Calculations on rhombohedral CeSTeTl (space group R3m, rhombohedral) with HSE yield a computed least direct gap of 2.74 eV.

Calculations on triclinic Ag<sub>2</sub>Sc<sub>13</sub> (space group P-1, triclinic) with r²SCAN yield a states at the Fermi level of 1.10 per eV per atom.

Calculations on orthorhombic BiO<sub>3</sub>Y (space group Pnma, orthorhombic) with r²SCAN yield a mean Bader basin volume (Y) of 12.4 Å³, a mean Bader basin volume (Bi) of 18.8 Å³ and a mean Bader basin volume (O) of 14.7 Å³.

With r²SCAN, we obtain for YRhZn (space group Cmcm) a field gradient Vzz (Y) of 6.07 ×10²¹ V/m², a field gradient's asymmetry (Y) of 0.46, a field gradient Vzz (Rh) of 6.44 ×10²¹ V/m², a field gradient's asymmetry (Rh) of 0.95, a field gradient Vzz (Zn) of 7.99 ×10²¹ V/m² and a field gradient's asymmetry (Zn) of 0.29.

With r²SCAN, we obtain for orthorhombic GeNbPd (space group Pnma, orthorhombic) a mean Bader charge (Nb) of 1.11 e, a mean Bader charge (Pd) of -0.68 e and a mean Bader charge (Ge) of -0.43 e.

Calculations on GdTcRhSi2 (space group I-4m2) with r²SCAN yield an electrons per atom (filled shells, Gd 5d) of 2.0, a band centre from the Fermi level (filled shells, Gd 5d) of -2.86 eV, an electrons per atom (filled shells, Gd 4f) of 7.1, a band centre from the Fermi level (filled shells, Gd 4f) of -5.26 eV, an electrons per atom (filled shells, Tc 4d) of 6.4 and a band centre from the Fermi level (filled shells, Tc 4d) of -2.15 eV.

With r2SCAN+rVV10, we obtain for LiBa2Ag3Sb4 (space group P-4m2) a plasma frequency of 4.16 eV, a rms Fermi velocity of 7.55 ×10⁵ m/s, a resistivity times mean free path of 23.5 ×10⁻¹⁶ Ω m², a lowest plasma frequency of 1.41 eV, a highest plasma frequency of 4.99 eV and a resistivity times mean free path along best axis of 16.7 ×10⁻¹⁶ Ω m².

Calculations on monoclinic Ir<sub>2</sub>Mg<sub>2</sub>Si (space group C2/c, monoclinic) with r²SCAN yield an electrons per atom (filled shells, Ir 5d) of 8.4, a band centre from the Fermi level (filled shells, Ir 5d) of -2.98 eV, an electrons per atom (filled shells, Si 3p) of 3.0 and a band centre from the Fermi level (filled shells, Si 3p) of -4.47 eV.

With r²SCAN, we obtain for tetragonal Au<sub>2</sub>CaGa<sub>6</sub> (space group P4/mmm, tetragonal) a reflectance (450 nm) of 81 %, a reflectance (550 nm) of 82 %, a reflectance (633 nm) of 82 % and a reflectance (650 nm) of 83 %.

With r²SCAN, we obtain for RbTlCeF6 (space group P42nm) a mean Bader charge (Rb) of 0.92 e, a mean Bader charge (Tl) of 0.91 e, a mean Bader charge (Ce) of 2.62 e and a mean Bader charge (F) of -0.74 e.

With r2SCAN+rVV10, we obtain for monoclinic CaS<sub>6</sub>Sr<sub>5</sub> (space group C2/m, monoclinic) a hole mass (along b) of 0.92 m_e, a hole mass (along c) of 0.93 m_e and a hole mass (normal to the bc plane) of 0.94 m_e.

Calculations on tetragonal Cl<sub>5</sub>Hg<sub>2</sub>Pa (space group I4/mmm, tetragonal) with r2SCAN+rVV10 yield an electrons per atom (filled shells, Hg 5d) of 10, a band centre from the Fermi level (filled shells, Hg 5d) of -6.50 eV, an electrons per atom (filled shells, Pa 6d) of 2.3, an electrons per atom (filled shells, Pa 5f) of 1.7, a band centre from the Fermi level (filled shells, Pa 5f) of -2.48 eV and an electrons per atom (filled shells, Cl 3p) of 5.3.